DFT (r2SCAN) predicts that Cr on Ga's site at the As core of the Lomer edge dislocation in GaAs in F-43m (Burgers vector 1/2⟨110⟩, line along ⟨110⟩, glide plane (001), core structure: 5/7 ring, one defect per 16.0 Å of line) (remark: this method missed its lab check in Si; may be much too strong, as the cell's other dislocations add to the shear; the clean dislocation would itself be charged; includes the potential of a charged line, which depends on the cell; the crystal between the cell's cores is strongly sheared) has a binding energy to the dislocation in charge state -1 (positive = attractive) of 1.18 eV.
DFT-PBEsol gives the band of the Si-O stretch of OH bonded to Si (the lower in wavenumber of 2 such; one mode per cell) at the reacting site before the step O-H* + O-SiH3* → (O)2SiH2* + H2 (earlier: SiH3(NiPr2) binds at O-H and loses NiPr2 as HNiPr2) on amorphous SiO2 with 4.1 OH per nm² (1.5 nm² cell) (remark: not checked against measurements; one small patch, and a learned potential made the glass) an infrared band strength per cell for out-of-plane polarisation of 38 km/mol.
rev-vdW-DF2 gives an ordered monolayer of the alcohol C8H18O (R-OH → RO* + H*, R = octyl, H* on a surface anion) on bare anatase TiO2(101) (remark: not checked against measurements; a small difference, which magnifies errors; at one density or more, protons moved, so the layer isn't quite the equation's product) an incremental reaction energy per added molecule (2.58 → 3.45 nm⁻², negative if exothermic) of -1.5 eV.
DD-PBE0 on r2SCAN geometries gives an additional aluminum atom in the amorphous Ge2As3Se5 matrix (cell average, taking the minimum-energy configuration from each cell) (remark: not checked against measurements; a learned potential made the glass; the guest binds to a flaw of the glass in some cells; a charge between them is left out, as it didn't stay on the guest) an ε(3+/1+) − E_v of 0.13 eV.
r2SCAN+rVV10 gives a gain peak (mostly the O-H stretch of hydrogen-bonded OH bonded to two Hf; the highest in wavenumber of 3 such) in the infrared difference spectrum (after less before, reacting groups only, field normal to the surface, 20 cm-1 line width) of the step O-H* + TaCl5 → O-TaCl4* + HCl on hydroxylated m-HfO2(-111) with 2.3 terminal and 2.3 bridging OH groups per nm² (1.3 nm² per periodic cell) (remark: such values missed their lab check in r2SCAN+rVV10; the product may have lower forms) a harmonic frequency of 3390 cm⁻¹.
LC-ωPBE + transition-state theory with a kT/h prefactor gives a carbon dangling bond back-bonded to three silicon atoms near the interface of SiO2 on the polar basal faces of 4H-SiC (model #3) (0.7 Å into the 4H-SiC from interface 2, the C face, (000-1), of 4H-SiC against SiO2, total charge 0, reaction: C• + H2 → C-H + H) (remark: one path at one site in one model; the same calculation in HSE06 missed its lab check) a log10(k_f/s⁻¹) with zero-point energy correction at 125 °C of 9.8, a log10(k_f/s⁻¹) with zero-point energy correction at 400 °C of 11.3, a log10(k_reverse [s⁻¹]) at 125 °C, incl. ZPE of 9.1 and a log10(k_reverse [s⁻¹]) at 400 °C, incl. ZPE of 10.9.
PW6B95-D3(BJ)//ωB97X-D3(BJ) gives the pre-reaction complex of the gas-phase protolysis Ta(CH3O)Cl4 + CH3OH → Ta(CH3O)2Cl3 + HCl (spin multiplicity 1) (remark: not checked against measurements) a ΔH_298 with respect to the isolated reactants of -88.5 kJ/mol.
HSE06 (relaxed in HSE06) gives interstitial H in amorphous In-Ga-Zn oxide (In:Ga:Zn = 5:1:6) (Fermi level at the conduction band minimum, against ½H2) (remark: a learned potential made the glass; the activation energy is too high, to judge by measurements) a σ(E_f,min + E_m,LR) over samples, q = +1 of 0.09 eV.